| compound | symmetry | case | method | remark | E_vac − E_CBM [eV] |
|---|---|---|---|---|---|
| ZnBaSe₂(001) surface | Pnma | d_slab = 7.6 Å | DFT (PBEsol) | - | 3.10 |
| ZnCu₂SiS₃Te(010) surface | Cm | d_slab = 11.3 Å | DFT (PBEsol) | - | 4.02 |
| BiK₃O₄(010) surface | P1̄ | d_slab = 12.3 Å | HISS+SOC | - | 3.02 |
| RhSbO₄(010) surface | P2₁/c | d_slab = 9.2 Å | r2SCAN meta-GGA | - | 5.74 |
| PbClBr(001) surface | Pnma | d_slab = 13.7 Å | DFT (PBEsol) | - | 3.73 |
| CsIF(110) surface | I4/mmm | d_slab = 6.2 Å | HSE06 hybrid DFT | - | 2.49 |
| PtSnHfSe₆ | - | neutral hafnium antisite on the tin site in a sheet, simulation box of 36 atoms | r2SCAN+D3(BJ)-ATM | - | 4.82 |
| HgSnS₂(001) surface | P1̄ | d_slab = 9.2 Å | HSE06 hybrid DFT | - | 5.69 |
| Sn₂SSe₂Te(110) surface | Imm2 | d_slab = 5.4 Å | HSE06 hybrid DFT | doubtful | 4.52 |
| MgSi₂O₅(001) surface | Cmcm | d_slab = 4.8 Å | MS0 | - | 3.76 |
| Mg2MnCl6 | C2/m | sheet, 2 layers | HSE06 hybrid DFT | - | 2.93 |
| Zn₃Sb₂(100) surface | P1̄ | d_slab = 12.7 Å | WC | - | 3.88 |
| ZrK₂F₆(010) surface | C2/c | d_slab = 11.4 Å | HSE06 hybrid DFT | - | 0.67 |
| CuGeAsS | R3m | (11-20) surface, 3.8 Å film | DFT-LDA | - | 4.27 |
| ThOPo | P4/nmm | sheet, thickness of 2 layers | HISS | - | 4.12 |
| GdS₂(001) surface | P2₁/c | d_slab = 3.9 Å | r2SCAN meta-GGA | - | 3.75 |